Computed values

crystal; case; theory; Sc-N Wiberg bond order (bond to the leaving group); IAO-derived charge of the scandium center [e]; IAO charge on the leaving N [e]
transition state in the aqueous cleavage of Sc-N in the ScCl2(H2O)-NHSc(OH)2(H2O) model cluster of ScN by the OH⁻ ion; "3 further explicit waters, etchant at 1 mol/L, hydrolysis; at this point: Sc-N breaks and H transfer"; ωB97M-V/SMD//B3LYP-D4; 0.17; 1.14; -0.94